Simulation summary

- Pm-3m TiRu(110) on P-4m2 AlInAs2(100) [zincblende (110)]: r2SCAN+rVV10 minimum atom–atom distance between film and substrate 2.44 Å, interfacial dipole 0.472 eV
- AlInP$_2$ (001) [zincblende (100)]/CuScO$_2$ (11$\bar{2}$2) interface, fit 4: r2SCAN+rVV10 W$_{sep}$ 1.95 J/m², minimum atom–atom distance between film and substrate 2.05 Å, interfacial dipole 0.714 eV